N on O's site with added H near the interface of amorphous Al2O3 on β-Ga2O3(-201), 3.3 Å into the β-Ga2O3 from interface 1 by TASK (remark: one site in one model; one charge is only metastable; the passivant doesn't stay bonded at the defect; the same calculation in HSE06 missed its lab check) -> (+1/0) charge transition level above the VBM of β-Ga2O3 -0.12 eV
complex of one oxygen vacancy and 2 hydrogen atoms near the interface of amorphous SiO2 with the β-Ga2O3(-201) substrate, 1.0 Å into the β-Ga2O3 from interface 1 by HSE06 hybrid DFT (remark: one site in one model; a metastable level; the passivant doesn't stay bonded at the defect; includes a wider rearrangement of the stack; this method missed its lab check) -> (+4/+3) charge transition level above the VBM of β-Ga2O3 3.42 eV